First-principles data

Within HSE, a $\mathrm{As_{Sn}}$ center in IrSn$_2$ (No. 225) (sublattice concentration 1/16) is found to have a density of states N(E) averaged over approximately E$_F$ ± 0.4 eV of 0.348 states/eV per atom.

Ni$_2$AuZn (No. 123) was studied in GAM, where its density of states N(E) averaged over approximately E$_F$ ± 0.4 eV equals 1.026 states/eV per atom, its spin polarisation of the electronic states near the Fermi level equals -36.00 % and its largest local spin magnetic moment μ$_{spin}$ equals 0.240 Bohr magnetons.

A $\mathrm{Mn_{Ru}}$ center in Ru$_3$Pt (No. 194) (x_Mn = 5.56%) was studied in HSE, where its density of states N(E) averaged over approximately E$_F$ ± 0.4 eV equals 0.751 states/eV per atom, its spin polarisation of the electronic states near the Fermi level equals -5.72 %, its total spin magnetic moment of the cell equals 0.961 Bohr magnetons and its largest local spin magnetic moment μ$_{spin}$ equals 4.042 Bohr magnetons.

Fe$_4$CoNiSn$_6$ (No. 71) was studied in r²SCAN, where its density of states N(E) averaged over approximately E$_F$ ± 0.4 eV equals 0.613 states/eV per atom, its spin polarisation of the electronic states near the Fermi level equals -27.04 % and its largest local spin magnetic moment μ$_{spin}$ equals 2.647 Bohr magnetons.